{"compound": "Sn2Hg2SeTe3", "space_group": "I4/mmm", "method": "PET-OMAD-S (machine-learned potential)", "incompressibility [GPa]": 49}
{"compound": "Hg₅CdS₂Te₄", "space_group": "P3m1", "method": "DFT-PBEsol", "incompressibility [GPa]": 45}
{"compound": "Mg₃Co₂Y", "space_group": "P6/mmm", "method": "MACE-MPA-0 (machine-learned potential)", "incompressibility [GPa]": 58}
{"compound": "SnCuPd₂", "space_group": "P4/mmm", "method": "DFT-HSE06", "incompressibility [GPa]": 148}
{"compound": "Hg₃PbS₄", "space_group": "P4̄3m", "method": "DFT-PBEsol", "incompressibility [GPa]": 53}
{"compound": "CaLaGeSn", "space_group": "Amm2", "method": "DFT-r2SCAN", "incompressibility [GPa]": 55}
{"compound": "ZnNi₂Sc", "space_group": "P4/mmm", "method": "DFT (LDA)", "incompressibility [GPa]": 164}
{"compound": "CdPb4S5", "space_group": "I4/mmm", "method": "MACE-MPA-0 (machine-learned potential)", "incompressibility [GPa]": 40}